According to r2SCAN, the (11-20) surface of Ag-Cu-Al compound AgCu3Al3 in R3m (film 4.1 angstroms in thickness) (remark: doubtful: the cells may differ in a second way, such as a distortion that only some of them made, so their differences needn't come from the stated change) has an E_surf of 1.21 J m-2.
At the PBEsol level, the (10-11) surface of Sr-Ca-Zn compound Sr2Ca2Zn3 in R-3m (film 8.9 angstroms in thickness) shows an E_surf of 0.66 J m-2.
According to PBEsol, the (100) surface of Co2ZrGe2 in I4/mmm (7.5 Å film) has an E_surf of 2.36 J m-2.
According to SevenNet-0 (machine-learned potential), the (100) surface of Ca-Nb-Ir-Al compound CaNbIr2Al in I-4m2 (film 8.3 angstroms in thickness) has an E_surf of 1.28 J m-2.
According to PET-OMat-S (machine-learned potential), Pb2CGe (11-20) in R3m (film 4.0 angstroms in thickness) has an E_surf of 0.38 J m-2.
According to SevenNet-l3i5 (machine-learned potential), Ag2SbF8 (100) in C2/m (film 10.0 angstroms in thickness) has an E_surf of 0.14 J m-2.
According to PET-OMat-S (machine-learned potential), the (101) surface of Y-Sc compound Y4Sc3 in I4/mmm (film 6.8 angstroms in thickness) has an E_surf of 0.95 J m-2.
At the r2SCAN level, the (11-20) surface of Ba-Mg-Au compound Ba2MgAu in R3m (film 14.2 angstroms in thickness) shows an E_surf of 0.45 J m-2.
At the MACE-MPA-0 (machine-learned potential) level, BaCoTe2O8 (100) in C2/m (film 8.5 angstroms in thickness) shows an E_surf of 0.62 J m-2.
At the r2SCAN+rVV10 level, the (110) surface of Ni-Ag-Al compound Ni4AgAl5 in P4/mmm (film 8.1 angstroms in thickness) shows an E_surf of 1.81 J m-2.
At the r2SCAN+SOC level, the (11-20) surface of Pt-Au compound PtAu3 in R-3m (film 7.1 angstroms in thickness) (remark: doubtful: it includes the strain energy of another functional's geometry) shows an E_surf of 1.39 J m-2.
At the EAM (force field) level, the (11-20) surface of Co-Pt-Ni-Al compound CoPtNiAl in R3m (film 4.0 angstroms in thickness) shows an E_surf of 2.06 J m-2.